Computed values

an adatom of O on free-standing monolayer 2H-MoSe2 by HSE06 (remark: the same atoms are lower as another defect; such sites, shapes and spins missed their lab check) → vertical height of O above the outermost atomic layer of the monolayer, charge state -1 1.47 Å, Bader charge of O for the defect in charge state -1 -1.02 e
single-atom O adsorbate on free-standing puckered SnS monolayer by HSE06 (remark: such sites, shapes and spins missed their lab check) → vertical height of O above the outermost atomic layer of the monolayer, charge state +1 1.25 Å, Bader charge of O for the defect in charge state +1 -1.25 e, total magnetic moment (spin only) in charge state 0 0.0 μB, d$_{NN}$(O–Sn), q = 0 1.92 Å, vertical height of O above the outermost atomic layer of the monolayer, charge state 0 1.27 Å, Bader charge of O for the defect in charge state 0 -1.26 e